Calculated properties

Si<sub>4</sub>TaTi (Amm2) / DFT (LDA) (remark: doubtful: it includes the strain energy of another functional's geometry) / heat of formation -0.51 eV per atom
Cd<sub>2</sub>Pb<sub>2</sub>STe<sub>3</sub> (P3m1) / DFT-PBEsol / heat of formation -0.31 eV per atom
AlAs<sub>2</sub>GaMg<sub>2</sub>O<sub>2</sub> (Pc) / hybrid DFT (HSE06) / heat of formation -1.44 eV per atom
Cd3STe2 (Cmc21) / vdW-DF-C09 / heat of formation -0.42 eV per atom
Ag<sub>3</sub>K<sub>3</sub>P<sub>2</sub> (R-3m) / PET-MAD-S 1.6 (machine-learned potential) / heat of formation -0.42 eV per atom
Ga<sub>2</sub>S<sub>2</sub>Se (Cc) / PBEsol+D3(BJ) / heat of formation -0.69 eV per atom
AlAuBaGe<sub>2</sub> (I4mm) / r2SCAN+SOC / heat of formation -0.52 eV per atom
Zr2TiS3H3I3 (Cm) / rVV10 / heat of formation -1.11 eV per atom
NbOSc<sub>3</sub> (Pm-3m) / DFT (LDA) / heat of formation -1.30 eV per atom
Si<sub>6</sub>TiV<sub>2</sub> (C222) / DFT-PBEsol / heat of formation -0.62 eV per atom
Zr2TiSe6 (C2/m) / rev-vdW-DF2 / heat of formation -1.30 eV per atom
AsRb<sub>3</sub> (Fm-3m) / AM05 / heat of formation -0.33 eV per atom